Simulation summary

## RhScZnZr in #216
DFT (PBEsol) results
ρ: 7.29 g/cm^3
density of states at the Fermi level: 0.76 per eV per atom

## CaF7LaPb in #44
DFT (r2SCAN) results
ρ: 6.08 g/cm^3
atomization energy per atom: 5.30 eV/atom